PBE+D3 run on Sn2GeSi (P-4m2), at 6 GPa finished: cell volume per atom = 26.2 Å³ per atom
HSE06@PBE run on WTe2, sheet, -1.5% biaxial strain in its plane (remark: doubtful: the step to a band edge, which was taken from another method's bands, may not hold here) finished: ionization energy = 4.79 eV
MEAM (force field) run on orthorhombic PtNi3 (Pmmm), under uniaxial strain of +2.4% in the [010] direction, other dimensions fixed finished: ΔE vs. the undeformed cell = 5.227 meV per atom, uniaxial tensile stress (negative in compression) = 5.710 GPa
PET-OMat-S (machine-learned potential) run on zinc-blende MnN (F-43m), +2% biaxial strain in the (110) plane (remark: without LO-TO splitting) finished: ω_max(Γ) = 555 cm^-1
PBEsol run on Nb2TiVO8 (Cm), +0.75% uniaxial strain along [010] finished: a-axis lattice constant = 12.20 angstrom, lattice parameter b = 3.929 angstrom, lattice parameter c = 6.560 angstrom, ρ = 4.551 g/cm³, average nearest-neighbor distance = 1.896 angstrom, minimum distance from V to its nearest neighbors = 1.850 angstrom
PBEsol run on Ga3PAs2 (Pmn21) finished: calculated electronic band gap = 0.79 eV
PBE run on monoclinic W2MoReTe8 (Pm) finished: N(E) within ~0.4 eV of EF = 0.373 states/eV per atom
SevenNet-0 (machine-learned potential) run on monoclinic CuSn4AuBi4 (C2), biaxially strained by +2.4% in the (001) plane finished: cell volume per atom = 28.6 Å³ per atom
AM05 run on monoclinic Si5GeN8 (Pm), biaxially strained by -2.4% in the (100) plane finished: calculated Eg (direct) = 4.426 eV
LDA run on trigonal TiTaNb2N4 (P3m1), biaxially strained by +1.5% in the (0001) plane finished: calculated electronic band gap = 0.00 eV
GFN1-xTB (tight binding) run on orthorhombic SiGe (Pmma), biaxially strained by -2% in the (100) plane finished: softest optical mode frequency at q = 0 (negative if unstable) = 77.26 cm^-1
PET-OMAD-S (machine-learned potential) run on Ca3Pb (Pm-3m), +0.8% uniaxial strain along [001] finished: ΔE vs. the undeformed cell = 0.278 meV per atom, uniaxial tensile stress (negative in compression) = 0.360 GPa
PBEsol run on monoclinic Y2In3GaN6 (Cm) finished: directionally averaged hole effective mass (harmonic mean) = 1.476 m_e
PBE run on monoclinic Mg2MnB6 (C2/m) finished: cell volume per atom = 8.9 Å³ per atom
WC run on hexagonal NbReSi (P-62m) finished: cell volume per atom = 14.8 Å³ per atom
HSE06@PBE run on cubic Mg3Y2Sb4 (P-43m) finished: calculated Eg (direct) = 2.071 eV